DFT results

Formula  Space group  Method  Magnetisation [T]
Fe4OF7  Cm  r²SCAN+U  0.57